{"formula": "Hf2GaN", "sg": "P63/mmc", "xc": "DFT (PBEsol)", "electronic density of states near the Fermi level (within about 0.2 eV) [states/eV per atom]": 0.296, "Voigt–Reuss–Hill shear modulus [GPa]": 106.6, "E_Hill [GPa]": 264.8, "C11 [GPa]": 308.7, "C12 [GPa]": 94.70, "C13 [GPa]": 115.4}
{"formula": "HfZrS2Se2", "sg": "Cm, monoclinic", "xc": "rVV10", "softest optical mode frequency at q = 0 (negative if unstable) [1/cm]": 56.65}